Computed values

layered hexagonal (held flat) Al0.75Sc0.25N with Zn on 2.08% of the cation sites and Hf on 2.08% of the cation sites, stress-free, one quasi-random Al34Sc12HfZnN48 cell | r2SCAN+rVV10 | effective coordination number of Al: 4.5 | average first-shell bond length of Al: 1.968 Å | effective coordination number of Sc: 4.9 | average first-shell bond length of Sc: 2.107 Å | effective coordination number of Zn: 4.4 | average first-shell bond length of Zn: 2.061 Å
tetragonal (P42/nmc) ZrO2 with Al on 12.5% of the cation sites and compensating vacancies on 3.12% of the O sites, clamped to the polar phase's (001) plane at -2% biaxial strain, in its own lowest orientation, one quasi-random Zr28Al4O62 cell | r2SCAN+rVV10 (remark: the tetragonal cell is distorted, and is tetragonal only on average) | effective coordination number of Al: 4.2 | average first-shell bond length of Al: 1.816 Å | effective coordination number of Zr: 6.6 | average first-shell bond length of Zr: 2.138 Å | effective coordination number of O: 3.1 | average first-shell bond length of O: 2.082 Å
AlN:Nd (4.17 cat%), layered hexagonal structure with the layers fixed flat, fully relaxed Al<sub>46</sub>Nd<sub>2</sub>N<sub>48</sub> supercell, one special quasi-random structure | r2SCAN+rVV10 | effective coordination number of Al: 4.5 | average first-shell bond length of Al: 1.949 Å | effective coordination number of Nd: 4.9 | average first-shell bond length of Nd: 2.254 Å | effective coordination number of N: 4.4 | average first-shell bond length of N: 1.952 Å
cubic rocksalt (B1) AlN with calcium and tin substituting 16.7% and 16.7% of the cations, respectively, fully relaxed Al<sub>32</sub>Ca<sub>8</sub>Sn<sub>8</sub>N<sub>48</sub> supercell, one special quasi-random structure | r2SCAN+rVV10 | effective coordination number of Al: 5.1 | average first-shell bond length of Al: 2.042 Å | effective coordination number of Sn: 5.7 | average first-shell bond length of Sn: 2.175 Å | effective coordination number of Ca: 5.8 | average first-shell bond length of Ca: 2.305 Å
monoclinic (P21/c) Hf0.25Zr0.75O2 with Al on 6.25% of the cation sites and compensating vacancies on 1.56% of the O sites, stress-free, one quasi-random Zr23Hf7Al2O63 cell | r2SCAN+rVV10 | effective coordination number of Al: 5.2 | average first-shell bond length of Al: 1.921 Å | effective coordination number of Zr: 6.5 | average first-shell bond length of Zr: 2.130 Å | effective coordination number of Hf: 6.7 | average first-shell bond length of Hf: 2.127 Å
cubic rocksalt (B1) AlN with magnesium and tungsten substituting 37.5% and 12.5% of the cations, respectively, fully relaxed Al<sub>24</sub>Mg<sub>18</sub>W<sub>6</sub>N<sub>48</sub> supercell, one special quasi-random structure | r2SCAN+rVV10 | effective coordination number of Al: 5.5 | average first-shell bond length of Al: 2.040 Å | effective coordination number of Mg: 5.8 | average first-shell bond length of Mg: 2.149 Å | effective coordination number of W: 5.2 | average first-shell bond length of W: 1.989 Å
(Be, Si) co-doped layered hexagonal AlN with 4.17% Be and 4.17% Si on the cation sites, layers held flat, fully relaxed Al<sub>44</sub>Be<sub>2</sub>Si<sub>2</sub>N<sub>48</sub> supercell, one special quasi-random structure | r2SCAN+rVV10 | effective coordination number of Al: 4.6 | average first-shell bond length of Al: 1.938 Å | effective coordination number of Be: 3.8 | average first-shell bond length of Be: 1.846 Å | effective coordination number of Si: 4.4 | average first-shell bond length of Si: 1.824 Å
cubic rocksalt (B1) AlN with beryllium and germanium substituting 25% and 25% of the cations, respectively, fully relaxed Al<sub>24</sub>Be<sub>12</sub>Ge<sub>12</sub>N<sub>48</sub> supercell, one special quasi-random structure | r2SCAN+rVV10 | effective coordination number of Al: 5.9 | average first-shell bond length of Al: 2.016 Å | effective coordination number of Ge: 5.8 | average first-shell bond length of Ge: 1.995 Å | effective coordination number of Be: 3.0 | average first-shell bond length of Be: 1.738 Å
layered hexagonal (held flat) AlN with Mg on 16.7% of the cation sites and Si on 16.7% of the cation sites, clamped to the wurtzite phase's (0001) plane at 0% biaxial strain, one quasi-random Al32Mg8Si8N48 cell | r2SCAN+rVV10 | effective coordination number of Al: 3.5 | average first-shell bond length of Al: 1.826 Å | effective coordination number of Mg: 4.1 | average first-shell bond length of Mg: 1.966 Å | effective coordination number of Si: 3.4 | average first-shell bond length of Si: 1.718 Å
cubic rocksalt (B1) AlN with gallium and yttrium substituting 16.7% and 16.7% of the cations, respectively, fully relaxed Al<sub>32</sub>Ga<sub>8</sub>Y<sub>8</sub>N<sub>48</sub> supercell, one special quasi-random structure | r2SCAN+rVV10 | effective coordination number of Al: 5.6 | average first-shell bond length of Al: 2.059 Å | effective coordination number of Y: 5.9 | average first-shell bond length of Y: 2.273 Å | effective coordination number of Ga: 5.3 | average first-shell bond length of Ga: 2.095 Å
zinc blende AlN with Mg on 37.5% of the cation sites and Mo on 12.5% of the cation sites, stress-free, one quasi-random Al24Mg18Mo6N48 cell | r2SCAN+rVV10 | effective coordination number of Al: 3.7 | average first-shell bond length of Al: 1.889 Å | effective coordination number of Mg: 3.8 | average first-shell bond length of Mg: 2.057 Å | effective coordination number of Mo: 3.8 | average first-shell bond length of Mo: 1.860 Å
polar orthorhombic (Pca21) HfO2 with Al on 12.5% of the cation sites and compensating vacancies on 3.12% of the O sites, clamped to the polar phase's (111) plane at 0% biaxial strain, in its own lowest orientation, one quasi-random Hf28Al4O62 cell | r2SCAN+rVV10 | effective coordination number of Al: 5.0 | average first-shell bond length of Al: 1.886 Å | effective coordination number of Hf: 6.4 | average first-shell bond length of Hf: 2.112 Å | effective coordination number of O: 3.1 | average first-shell bond length of O: 2.077 Å
(Mg, Ti) co-doped layered hexagonal AlN with 8.33% Mg and 8.33% Ti on the cation sites, layers held flat, Al<sub>40</sub>Mg<sub>4</sub>Ti<sub>4</sub>N<sub>48</sub> SQS supercell, one configuration, coherent with wurtzite (0001) at +2% biaxial strain | r2SCAN+rVV10 | effective coordination number of Al: 4.0 | average first-shell bond length of Al: 1.884 Å | effective coordination number of Mg: 4.4 | average first-shell bond length of Mg: 2.011 Å | effective coordination number of Ti: 4.4 | average first-shell bond length of Ti: 1.933 Å
cubic rocksalt (B1) Al<sub>0.75</sub>Sc<sub>0.25</sub>N with magnesium and hafnium substituting 2.08% and 2.08% of the cations, respectively, fully relaxed Al<sub>34</sub>Sc<sub>12</sub>HfMgN<sub>48</sub> supercell, one special quasi-random structure | r2SCAN+rVV10 | effective coordination number of Al: 5.9 | average first-shell bond length of Al: 2.062 Å | effective coordination number of Sc: 5.9 | average first-shell bond length of Sc: 2.156 Å | effective coordination number of Mg: 5.8 | average first-shell bond length of Mg: 2.141 Å
(Zn, Zr) co-doped layered hexagonal AlN with 16.7% Zn and 16.7% Zr on the cation sites, layers held flat, Al<sub>32</sub>Zn<sub>8</sub>Zr<sub>8</sub>N<sub>48</sub> SQS supercell, one configuration, coherent with wurtzite (0001) at -3% biaxial strain | r2SCAN+rVV10 | effective coordination number of Al: 3.3 | average first-shell bond length of Al: 1.796 Å | effective coordination number of Zn: 3.2 | average first-shell bond length of Zn: 1.907 Å | effective coordination number of Zr: 3.9 | average first-shell bond length of Zr: 2.027 Å
zinc blende AlN with Li on 12.5% of the cation sites and V on 12.5% of the cation sites, stress-free, one quasi-random Al36Li6V6N48 cell | r2SCAN+rVV10 | effective coordination number of Al: 3.9 | average first-shell bond length of Al: 1.884 Å | effective coordination number of V: 3.8 | average first-shell bond length of V: 1.806 Å | effective coordination number of Li: 3.7 | average first-shell bond length of Li: 2.022 Å